Computed values

Calculations on rhombohedral BaGeO$_3$ (space group No. 155) with HSE06@PBE yield a calculated direct band gap of 2.413 eV.